DFT results

Formula; Symmetry; Theory; net magnetization [Bohr magnetons per atom]
Sc6Ta3C8Br; P63/mmc; DFT (r2SCAN); 0.00
AgScIn7Al7O24; P3m1; r²SCANh; 0.00
Ba4ZnInNb2O12; P4/mmm; DFT (r2SCAN); 0.05
K8Ba8Nb8PoS31; Pm; HSEsol; 0.00
SrLaScSiO6; R3; DFT (r2SCAN); 0.00
HfZr2Ge; P42/n; DFT (r2SCAN); 0.00
Rb2SnTe5; I4/mcm; r²SCAN+rVV10; 0.00
Cs2BaSrBr6; P21/c; DFT (r2SCAN); 0.00